DFT results

| compound | symmetry | system | method | remark | substitution energy [eV] |
|---|---|---|---|---|---|
| La8Rh5Co | I-4 | Ru substituting for Rh (site 1 of 2), 1 in 10 | WC | doubtful: it includes the strain energy of another functional's geometry | 1.24 |